Formula, Symmetry, Theory, Result
FeCoGaSi, F-43m, "r2SCAN, at 300 K with vibrations", r2SCAN volume at room temperature including vibrational effects 11.17 Å³ per atom
TaPdAu, Pnma, r²SCAN, net spin moment 0.00 μB per atom
RbLi3S2, "C2/m, no. 12", r²SCAN, ΔHf -1.41 eV/atom
ZnAlSbSe, "Pmn21, no. 31", HSE06, computed smallest direct gap 1.58 eV; calculated density 4.64 g/cm3